{"formula": "4H-silicon carbide", "case": "Cl_C, 4H polytype, charge +1, Cs symmetry, atom: the defect's Cl, with 4 Si as neighbours", "xc": "r²SCAN", "remark": "the ground state's spin is unsure", "on-site force constant along the stiffest axis (all other atoms fixed) [eV/Å²]": 11.4, "intermediate principal value of the onsite force-constant tensor Φii (all other atoms clamped) [eV/Å²]": 11.0, "smallest eigenvalue of the on-site force-constant matrix with all other atoms held fixed [eV/Å²]": 8.95}
{"formula": "2H-tungsten diselenide", "case": "O_Se-V_W associate, 2H polytype, at the measured lattice, charge -3, Cs symmetry, atom: the defect's O, with 2 W as neighbours", "xc": "r²SCAN", "on-site force constant along the stiffest axis (all other atoms fixed) [eV/Å²]": 20.2, "intermediate principal value of the onsite force-constant tensor Φii (all other atoms clamped) [eV/Å²]": 12.4, "smallest eigenvalue of the on-site force-constant matrix with all other atoms held fixed [eV/Å²]": 5.70}
{"formula": "alpha-gallium nitride", "case": "B_Ga-Be_i associate, charge +2, Cs symmetry, atom: the defect's B, with 3 N and 1 Be as neighbours", "xc": "r²SCAN", "on-site force constant along the stiffest axis (all other atoms fixed) [eV/Å²]": 37.5, "intermediate principal value of the onsite force-constant tensor Φii (all other atoms clamped) [eV/Å²]": 18.5, "smallest eigenvalue of the on-site force-constant matrix with all other atoms held fixed [eV/Å²]": 15.1}